Simulation summary

When Pt₂Co₅ (112) (space group C2/m) is calculated with RPBE (remark: on (112), next to Co), the barrier to splitting adsorbed O2 in RPBE is 0.51 eV and the transition-state energy for splitting O2 in RPBE is -0.66 eV.
We ran RPBE on Au₉MgK₂ (101̄0) (space group P6̄m2) (remark: on the KAu side of (10−10), next to Au, K and Mg) and found that its barrier to splitting adsorbed O2 in RPBE is 0.10 eV and its energy of O2's fragments side by side in RPBE is -2.61 eV.